Calculated properties

[r2SCAN] cadmium(II) telluride (space group F-43m, No. 216), Na_Cd at the Cd core of the 30° Shockley partial dislocation, Burgers vector 1/6⟨112⟩, line along ⟨110⟩, glide plane (111), core structure: glide set, unreconstructed, one defect per 18.5 Å of line (remark: this method missed its lab check in Si; includes the potential of a charged line, which depends on the cell): binding energy to the dislocation (positive if they attract, Fermi level 0.36 eV above the valence band) = 0.69 eV, binding energy to the dislocation (positive if they attract, Fermi level 1.12 eV above the valence band) = 0.69 eV
[r2SCAN] amorphous InGaZnO4 (cooled at 270 K/ps), H atom (neighbours Ga at 1.68 Å (which has 4 O), Zn at 1.79 Å (4 O); nearest O at 2.38 and 2.46 Å) at an O vacancy with one H 2.3 Å away (charge -1; as H on metal; the missing O was bonded to 2 In and 2 Zn; the metals nearest to the vacant site are Zn at 1.6 Å, In at 1.8 Å, Zn at 1.9 Å, In at 2.3 Å and Ga at 3.4 Å) (remark: such values missed their lab check, which had only other elements; a learned potential made the glass; it may ionize in a larger cell; metals trap two of the electrons, and in HSE06 such forms are almost never as stable as charge +1): quadrupole coupling C_Q of ²H = 0.068 MHz, field-gradient asymmetry η = 0.09
[HSE06 ΔSCF on r2SCAN+rVV10 geometries] amorphous Ta2O5 surface with OH at an areal density of 4.7 nm⁻², C atom (in C6H17HfN2O; bonded to 2 H, N and C; one of 2 alike) of the adsorbed product of the step O-Hf(NEtMe)3* + H2O → O-Hf(NEtMe)2(OH)* + HNEtMe (earlier: Hf(NEtMe)4 binds at O-H and loses NEtMe as HNEtMe), adsorption density 0.79 nm⁻² (remark: its lab check passed, but had no case like this; one small patch, and a learned potential made the glass; the surface is metastable, as it has a lower form; the product may have lower forms): core-level C 1s binding energy (from the vacuum level of the adsorbate-free surface, calibrated to one measured line) = 290.05 eV
[r2SCAN+rVV10] Ta(NMe2)5 adsorbed on bare monoclinic HfO2(001), molecular adsorption, coverage 0.95 nm⁻² (remark: partly dissociated, with a bond stretched by over 18%; the clean slab may have lower forms; at best metastable, as a reacted form is lower in r2SCAN+rVV10): net Bader charge on the adsorbate = 0.14 e, vacuum level shift on adsorption = -1.31 eV
[r2SCAN] N dangling bond backed by two Si, with the N replaced by Se, near the interface of Si3N4 on polar Al0.25Ga0.75N, 3.3 Å on the a-Si3N4 side of interface 1, Al0.25Ga0.75N(0001) metal face (remark: one site in one model; one charge is only metastable; the glass itself may hold the carrier; includes a wider rearrangement of the stack; the same calculation in HSE06 missed its lab check): transition level above valence band of Al0.25Ga0.75N (0/-1) = 3.23 eV, transition level above valence band of Al0.25Ga0.75N (0/-2) = 3.20 eV, transition level above valence band of Al0.25Ga0.75N (-1/-2) = 3.18 eV
[r2SCAN+rVV10] β-Si3N4(0001) surface terminated with 6.0 NH2 and 6.0 NH per nm², band of the N-H stretch of hydrogen-bonded NH2 bonded to Si (the lower in wavenumber of 2 such; one mode per cell) at the reacting site after the step N-HfCl(NH2)2* + NH3 → N-Hf(NH2)3* + HCl (earlier: HfCl4 binds at N-H and loses Cl as HCl, then NH3 replaces the grafted group's Cl with NH2, releasing HCl (twice)), 1.5 nm² supercell (remark: such values missed their lab check in r2SCAN+rVV10; the product may have lower forms): harmonic wavenumber = 3232 cm-1, harmonic wavenumber with D in place of H = 2356 cm-1
[r2SCAN] interstitially incorporated Pd in amorphous Ta39Al14N47, relaxation started from the biggest holes in the network, averaged over sites (remark: a learned potential made the glass): Bader charge of Pd (at the easiest hop's saddle) = -1.12 e, Bader volume of Pd (at the easiest hop's saddle) = 21.6 Å³, magnetic moment of Pd (at the easiest hop's saddle) = 0 μB, distance from Pd to its nearest atom (at the easiest hop's saddle) = 2.26 Å
[binary-encounter-Bethe (BEB) theory on G0W0 levels//ωB97X-D3(BJ)] gaseous Cr(CO)4(N2), name: tetracarbonyl(dinitrogen)chromium (remark: not checked against measurements): electron-impact ionization rate coefficient (Maxwellian electrons, kT = 2 eV) = 7.3e-16 m³/s, electron-impact ionization rate coefficient (Maxwellian electrons, kT = 3 eV) = 4.2e-15 m³/s, electron-impact ionization rate coefficient (Maxwellian electrons, kT = 5 eV) = 2.3e-14 m³/s, electron-impact ionization rate coefficient (Maxwellian electrons, kT = 10 eV) = 1.2e-13 m³/s
[r2SCAN] germanium, nearest-neighbor P_Ge–In_Ge pair, at the experimental lattice parameters, charge state 0: Bader charge of Ge (mean over 3 atoms 3.0 Å from the defect's centre) = 0.17 e, Bader charge of Ge (mean over 3 atoms 3.2 Å from the defect's centre) = -0.13 e, Bader charge of Ge (mean over 5 atoms 4.1 Å from the defect's centre) = 0.00 e, Bader charge of Ge (mean over 3 atoms 5.0 Å from the defect's centre) = 0.00 e
[ωB97M-V//ωB97X-D3(BJ)] gas-phase dissociative ionization e⁻ + Cu(acac)(py) → Cu(acac) + pyridine⁺ + 2 e⁻, acac: acetylacetonato, py: pyridine (remark: not checked against measurements): thermochemical threshold energy at 0 K = 10.42 eV
[RPBE//rev-vdW-DF2] SiH2I2(ads) → SiH2I(ads) + I(ads) on Si-terminated tetragonal MoSi2(112), PF3-precovered at 4.0 nm⁻², 1.24 nm² surface supercell (remark: the surface itself rearranges; the layer rearranges into a lower form than its reference; an adsorbed state may be short-lived; the layer has a lower arrangement that the search missed; counts from the reactant's rearranged layer; the top may be too high, as its layer is in a higher form than the reactant's; the search may have missed a lower arrangement of the layer; only an estimate, as no saddle converged; the reactant is unbound in this method, so this means little): activation barrier from the adsorbed reactant = 0.93 eV
[DD-RSH-CAM] ordered Mg0.125Zn0.875Se (space group F-43m, No. 216), Nb_Mg center, atomically ordered alloy: distance from the Nb atom to its nearest neighbour, Se (charge +3) = 2.39 Å, displacement of the Nb atom from the lattice site (charge +3) = 0.02 Å, distance from the Nb atom to its nearest neighbour, Se (charge +2) = 2.45 Å, displacement of the Nb atom from the lattice site (charge +2) = 0.03 Å, distance from the Nb atom to its nearest neighbour, Se (charge +1) = 2.52 Å, displacement of the Nb atom from the lattice site (charge +1) = 0.02 Å